[SevenNet-l3i5 (machine-learned potential)] GaInO3 [R-3]: formation energy = -1.7 eV/atom
[PBE] MoN [P63/mmc]: formation energy = -0.4 eV/atom [experimental value: MoN (phase not stated): formation enthalpy = -17 kcal/mol]
[r2SCAN] ZrTiN2 [R-3m]: formation energy = -1.9 eV/atom
[PW91] AgAuCu3Al5 [Cm] (remark: doubtful: it includes the strain energy of another functional's geometry): formation energy = -0.2 eV/atom
[LDA] Zr4TaNbW2C8 [P-1] (remark: doubtful: it includes the strain energy of another functional's geometry): formation energy = -0.7 eV/atom
[PET-OMat-S (machine-learned potential)] TiVSi4 [Amm2]: formation energy = -0.4 eV/atom
[PBEsol] Cs4SnPb3Cl12 [Im-3m]: formation energy = -1.5 eV/atom
[r2SCAN] HfZr2CN2 [P3m1]: formation energy = -1.7 eV/atom